Simulation summary

Compound & Space group & Case & Functional & Computed ε(lowest unoccupied) − ε(highest occupied) [eV] \\
\hline
ordered W0.5Mo0.5S1.5Se0.5 & P3m1 & point defect Bi_{W}, substitution level 1/4 & r2SCAN+D3(BJ) & 0.000 \\